Formula  Symmetry  Case  Functional  Boron-11 quadrupole coupling constant (QCC) [MHz]  EFG asymmetry parameter η  Atomic spin population (Voronoi partitioning) [electrons]  Local s-channel spin population (PAW-sphere projection) [electrons]  N_p↑ − N_p↓ in the atom's PAW sphere [electrons]
h-boron nitride  P6₃/mmc, hexagonal  C–C defect pair (C_B–C_N), at the measured lattice, charge -1, spin 1/2, about C2v symmetry, nucleus: B with 2 N at 1.46 to 1.47 Å and 1 C at 1.48 Å, 2.51 Å from the atom with the most spin, mean of 2 alike  DFT-HSE06  3.44  0.57  0.070  0.003  0.036